Simulation summary

In-Ga-O in the amorphous phase (In:Ga at. ratio 1:1), O atom (bonded to 3 Ga; 3.26 Å from the defect) at an O vacancy (charge 0; the missing O was bonded to 3 Ga; nearest metals Ga at 1.4 Å, Ga at 1.9 Å, Ga at 2.3 Å, In at 3.4 Å and Ga at 3.7 Å) | r²SCAN (remark: not checked against measurements; a learned potential made the glass; with the core hole its sign may differ) | initial-state O 1s binding-energy shift (relative to its element's mean in the defect-free film): 0.22 eV | initial-state O 1s binding-energy shift (relative to the same atom without the defect): -0.22 eV
amorphous 1:1:2 indium-gallium-zinc oxide, O atom (bonded to 1 In, 1 Ga and 1 Zn; 3.48 Å from the defect) at interstitial H (charge +1; as a hydroxyl; nearest metals In at 2.7 Å, In at 2.8 Å, Zn at 2.9 Å, Zn at 2.9 Å and Ga at 3.1 Å) | r²SCAN (remark: not checked against measurements; a learned potential made the glass; without the cell's charged background, about 0.2 eV higher per unit of positive charge; with the core hole its sign may differ) | initial-state O 1s binding-energy shift (relative to its element's mean in the defect-free film): -0.07 eV | initial-state O 1s binding-energy shift (relative to the same atom without the defect): -0.27 eV
In-Zn-O in the amorphous phase (In:Zn at. ratio 5:1), O atom (bonded to 3 In and 1 Zn; 2.63 Å from the defect) at interstitial H (charge +1; as a hydroxyl; nearest metals Zn at 2.3 Å, In at 2.4 Å, In at 2.4 Å, In at 2.6 Å and In at 3.7 Å) | r²SCAN (remark: not checked against measurements; a learned potential made the glass; without the cell's charged background, about 0.2 eV higher per unit of positive charge; with the core hole its sign may differ) | initial-state O 1s binding-energy shift (relative to its element's mean in the defect-free film): 0.64 eV | initial-state O 1s binding-energy shift (relative to the same atom without the defect): 0.04 eV
amorphous 2:1:2 indium-gallium-zinc oxide, O atom (bonded to 2 In and 1 Zn; 3.06 Å from the defect) at interstitial H (charge +1; as a hydroxyl; nearest metals Zn at 2.4 Å, In at 2.7 Å, In at 2.7 Å, In at 2.8 Å and Zn at 2.9 Å) | r²SCAN (remark: not checked against measurements; a learned potential made the glass; without the cell's charged background, about 0.2 eV higher per unit of positive charge; with the core hole its sign may differ) | initial-state O 1s binding-energy shift (relative to its element's mean in the defect-free film): -0.43 eV | initial-state O 1s binding-energy shift (relative to the same atom without the defect): -0.14 eV
amorphous 5:1:6 indium-gallium-zinc oxide, O atom (bonded to 2 In, 1 Ga and 1 Zn; 2.64 Å from the defect) at an O vacancy (charge 0; the missing O was bonded to 1 In, 1 Ga and 2 Zn; nearest metals Ga at 1.4 Å, Zn at 1.6 Å, Zn at 1.7 Å, In at 2.7 Å and Zn at 3.3 Å) | r²SCAN (remark: not checked against measurements; a learned potential made the glass; with the core hole its sign may differ) | initial-state O 1s binding-energy shift (relative to its element's mean in the defect-free film): 0.20 eV | initial-state O 1s binding-energy shift (relative to the same atom without the defect): -0.10 eV
amorphous In-Ga-Zn oxide (In:Ga:Zn = 1:4:1), O atom (bonded to 1 In and 2 Ga; 2.80 Å from the defect) at interstitial H (charge -1; as H on metal; nearest metals In at 1.8 Å, In at 3.0 Å, Ga at 3.1 Å, Ga at 3.2 Å and Ga at 3.2 Å) | r²SCAN (remark: not checked against measurements; a learned potential made the glass; usually not the lowest form at this charge; includes a lasting rearrangement of the glass; without the cell's charged background, about 0.2 eV higher per unit of positive charge; with the core hole its sign may differ) | initial-state O 1s binding-energy shift (relative to its element's mean in the defect-free film): -0.32 eV | initial-state O 1s binding-energy shift (relative to the same atom without the defect): -0.03 eV
amorphous Ga-Zn oxide (Ga:Zn = 2:1), O atom (bonded to 2 Ga and 1 Zn; 2.83 Å from the defect) at interstitial H (charge -1; as H on metal; nearest metals Ga at 1.6 Å, Ga at 2.7 Å, Zn at 2.8 Å, Zn at 3.0 Å and Ga at 3.0 Å) | r²SCAN (remark: not checked against measurements; a learned potential made the glass; usually not the lowest form at this charge; includes a lasting rearrangement of the glass; without the cell's charged background, about 0.2 eV higher per unit of positive charge; with the core hole its sign may differ) | initial-state O 1s binding-energy shift (relative to its element's mean in the defect-free film): -0.32 eV | initial-state O 1s binding-energy shift (relative to the same atom without the defect): -0.09 eV
amorphous 3:2:1 indium-gallium-zinc oxide, O atom (bonded to 3 In and 1 Ga; 3.69 Å from the defect) at interstitial H (charge -1; as H on metal; nearest metals Zn at 1.8 Å, In at 1.9 Å, Ga at 2.6 Å, Ga at 3.0 Å and In at 3.0 Å) | r²SCAN (remark: not checked against measurements; a learned potential made the glass; usually not the lowest form at this charge; without the cell's charged background, about 0.2 eV higher per unit of positive charge; with the core hole its sign may differ) | initial-state O 1s binding-energy shift (relative to its element's mean in the defect-free film): -0.06 eV | initial-state O 1s binding-energy shift (relative to the same atom without the defect): 0.06 eV
amorphous In-Ga-Zn oxide (In:Ga:Zn = 1:3:6), O atom (bonded to 4 Zn; 3.01 Å from the defect) at an O vacancy with one H 2.3 Å away (charge -1; as H on metal; the missing O was bonded to 1 Ga and 3 Zn; the metals nearest to the vacant site are Ga at 1.5 Å, Zn at 1.7 Å, Zn at 1.7 Å, Zn at 2.6 Å and In at 3.4 Å) | r²SCAN (remark: not checked against measurements; a learned potential made the glass; metals trap two of the electrons, and in HSE06 such forms are almost never as stable as charge +1; without the cell's charged background, about 0.2 eV higher per unit of positive charge; with the core hole its sign may differ) | initial-state O 1s binding-energy shift (relative to its element's mean in the defect-free film): -0.12 eV | initial-state O 1s binding-energy shift (relative to the same atom without the defect): 0.25 eV
In-Ga-O in the amorphous phase (In:Ga at. ratio 1:5), O atom (bonded to 2 In and 2 Ga; 3.15 Å from the defect) at interstitial H (charge -1; as a hydroxyl; nearest metals In at 2.5 Å, Ga at 2.6 Å, Ga at 2.6 Å, In at 3.0 Å and Ga at 3.2 Å) | r²SCAN (remark: not checked against measurements; a learned potential made the glass; metals trap two of the electrons, and in HSE06 such forms are almost never as stable as charge +1; without the cell's charged background, about 0.2 eV higher per unit of positive charge; with the core hole its sign may differ) | initial-state O 1s binding-energy shift (relative to its element's mean in the defect-free film): 0.66 eV | initial-state O 1s binding-energy shift (relative to the same atom without the defect): 0.17 eV
In-Ga-O in the amorphous phase (In:Ga at. ratio 1:2), O atom (bonded to 2 Ga; 3.40 Å from the defect) at an O vacancy holding one H (charge -1; as H on metal; the missing O was bonded to 3 Ga; nearest metals Ga at 1.9 Å, Ga at 2.2 Å, Ga at 2.5 Å, Ga at 2.5 Å and Ga at 2.9 Å) | r²SCAN (remark: not checked against measurements; a learned potential made the glass; metals trap two of the electrons, and in HSE06 such forms are almost never as stable as charge +1; includes a lasting rearrangement of the glass; without the cell's charged background, about 0.2 eV higher per unit of positive charge; with the core hole its sign may differ) | initial-state O 1s binding-energy shift (relative to its element's mean in the defect-free film): -1.07 eV | initial-state O 1s binding-energy shift (relative to the same atom without the defect): -0.26 eV
In-Zn-O in the amorphous phase (In:Zn at. ratio 2:1), O atom (bonded to 1 In and 2 Zn; 2.89 Å from the defect) at an O vacancy holding one H (charge +1; as H on metal; the missing O was bonded to 3 In and 1 Zn; nearest metals In at 2.1 Å, Zn at 2.4 Å, In at 2.6 Å, In at 2.7 Å and In at 3.0 Å) | r²SCAN (remark: not checked against measurements; a learned potential made the glass; includes a lasting rearrangement of the glass; without the cell's charged background, about 0.2 eV higher per unit of positive charge; with the core hole its sign may differ) | initial-state O 1s binding-energy shift (relative to its element's mean in the defect-free film): 0.18 eV | initial-state O 1s binding-energy shift (relative to the same atom without the defect): 0.33 eV